formula, space group, theory, result
Al2IrCr, Fm-3m, r²SCAN, magnitude of the Cr spin magnetic moment with spin-orbit coupling 3.09 Bohr magnetons; total spin moment M_spin with spin–orbit coupling (SOC) 3.25 μB per formula unit
IrRhCo, P3m1, r²SCAN, magnitude of the Co spin magnetic moment with spin-orbit coupling 2.09 Bohr magnetons; magnitude of the Rh spin magnetic moment with spin-orbit coupling 0.46 Bohr magnetons; magnitude of the Ir spin magnetic moment with spin-orbit coupling 0.23 Bohr magnetons
PbCrVO5, C2/c, r²SCAN+U, magnitude of the Cr spin magnetic moment with spin-orbit coupling 2.33 Bohr magnetons
IrCu2Sr3O9, P-3m1, r²SCAN, magnitude of the Cu spin magnetic moment with spin-orbit coupling 0.68 Bohr magnetons; magnitude of the Ir spin magnetic moment with spin-orbit coupling 1.04 Bohr magnetons
AgPt2Ni, R-3m, r²SCAN, magnitude of the Ni spin magnetic moment with spin-orbit coupling 1.09 Bohr magnetons; magnitude of the Pt spin magnetic moment with spin-orbit coupling 0.17 Bohr magnetons; total spin moment M_spin with spin–orbit coupling (SOC) 1.34 μB per formula unit
Sn2MnO2Br2, C2/m, r²SCAN+U+rVV10, magnitude of the Mn spin magnetic moment with spin-orbit coupling 4.14 Bohr magnetons
LiPbVCl6, P312, r²SCAN+U, magnitude of the V spin magnetic moment with spin-orbit coupling 1.76 Bohr magnetons
CuTlBr2F, P4/mmm, r²SCAN, magnitude of the Cu spin magnetic moment with spin-orbit coupling 0.53 Bohr magnetons
UBa2S6, P42/nmc, r²SCAN+rVV10, magnitude of the U spin magnetic moment with spin-orbit coupling 1.76 Bohr magnetons; total spin moment M_spin with spin–orbit coupling (SOC) 1.90 μB per formula unit
U2Y4O11, C2, r²SCAN+U, magnitude of the U spin magnetic moment with spin-orbit coupling 0.82 Bohr magnetons; total spin moment M_spin with spin–orbit coupling (SOC) 1.84 μB per formula unit
Ir3Co3Nb2, P-6m2, r²SCAN, magnitude of the Co spin magnetic moment with spin-orbit coupling 1.57 Bohr magnetons
Pt6Ni5Ta, Cmmm, r²SCAN, magnitude of the Pt spin magnetic moment with spin-orbit coupling 0.18 Bohr magnetons; total spin moment M_spin with spin–orbit coupling (SOC) 4.47 μB per formula unit
K4IrO4, C2/m, r²SCAN, magnitude of the Ir spin magnetic moment with spin-orbit coupling 1.12 Bohr magnetons; magnitude of the O spin magnetic moment with spin-orbit coupling 0.26 Bohr magnetons
PdTaF6, C2/m, r²SCAN+rVV10, magnitude of the Pd spin magnetic moment with spin-orbit coupling 0.82 Bohr magnetons
PuCu2I8, C2/m, r²SCAN+U+rVV10, magnitude of the Pu spin magnetic moment with spin-orbit coupling 4.19 Bohr magnetons
LiUCl6, C2, r²SCAN+rVV10, magnitude of the U spin magnetic moment with spin-orbit coupling 1.00 Bohr magnetons; total spin moment M_spin with spin–orbit coupling (SOC) 0.93 μB per formula unit
Cs3La2PuTe6, C2/m, r²SCAN+rVV10, magnitude of the Pu spin magnetic moment with spin-orbit coupling 4.80 Bohr magnetons; total spin moment M_spin with spin–orbit coupling (SOC) 4.87 μB per formula unit
Np2BiRb3Se6, C2/m, r²SCAN+rVV10, magnitude of the Np spin magnetic moment with spin-orbit coupling 3.62 Bohr magnetons; total spin moment M_spin with spin–orbit coupling (SOC) 7.75 μB per formula unit
TaNiCu2O6, P1, r²SCAN+U, magnitude of the Ni spin magnetic moment with spin-orbit coupling 1.69 Bohr magnetons
NiCr3Sb4, P-3m1, r²SCAN, magnitude of the Ni spin magnetic moment with spin-orbit coupling 0.58 Bohr magnetons; total spin moment M_spin with spin–orbit coupling (SOC) 4.43 μB per formula unit
IrMnCeSi2, I-4m2, r²SCAN, magnitude of the Ce spin magnetic moment with spin-orbit coupling 0.73 Bohr magnetons; magnitude of the Mn spin magnetic moment with spin-orbit coupling 3.28 Bohr magnetons
NbMnTe5, P21/m, r²SCAN+rVV10, magnitude of the Mn spin magnetic moment with spin-orbit coupling 3.89 Bohr magnetons; total spin moment M_spin with spin–orbit coupling (SOC) 3.85 μB per formula unit
PuKRb2F6, P21/c, r²SCAN+U, magnitude of the Pu spin magnetic moment with spin-orbit coupling 4.22 Bohr magnetons; total spin moment M_spin with spin–orbit coupling (SOC) 4.86 μB per formula unit
HgCaF5, C2/c, r²SCAN, magnitude of the Hg spin magnetic moment with spin-orbit coupling 0.33 Bohr magnetons; magnitude of the F spin magnetic moment with spin-orbit coupling 0.11 Bohr magnetons
FeTlTeO6, P-31c, r²SCAN+U, magnitude of the Fe spin magnetic moment with spin-orbit coupling 4.00 Bohr magnetons
UNa2Cl6, P42/mnm, r²SCAN+U, magnitude of the U spin magnetic moment with spin-orbit coupling 1.77 Bohr magnetons; total spin moment M_spin with spin–orbit coupling (SOC) 1.89 μB per formula unit
Mo2YbKO8, Pbcn, r²SCAN, magnitude of the Yb spin magnetic moment with spin-orbit coupling 0.88 Bohr magnetons; total spin moment M_spin with spin–orbit coupling (SOC) 0.92 μB per formula unit
SnNi2Gd6, Immm, r²SCAN, magnitude of the Gd spin magnetic moment with spin-orbit coupling 7.22 Bohr magnetons
SnAmCrEuO6, F-43m, r²SCAN+U, magnitude of the Eu spin magnetic moment with spin-orbit coupling 6.56 Bohr magnetons; magnitude of the Cr spin magnetic moment with spin-orbit coupling 2.36 Bohr magnetons; magnitude of the Am spin magnetic moment with spin-orbit coupling 5.91 Bohr magnetons; total spin moment M_spin with spin–orbit coupling (SOC) 9.82 μB per formula unit
WMn3O6, R3, r²SCAN+U, magnitude of the Mn spin magnetic moment with spin-orbit coupling 4.14 Bohr magnetons; total spin moment M_spin with spin–orbit coupling (SOC) 5.00 μB per formula unit
Am3Ba4O10, I4/mmm, r²SCAN, magnitude of the Am spin magnetic moment with spin-orbit coupling 4.42 Bohr magnetons; total spin moment M_spin with spin–orbit coupling (SOC) 14.52 μB per formula unit
AgNpO5Se, P-1, r²SCAN, magnitude of the Np spin magnetic moment with spin-orbit coupling 1.50 Bohr magnetons; total spin moment M_spin with spin–orbit coupling (SOC) 1.89 μB per formula unit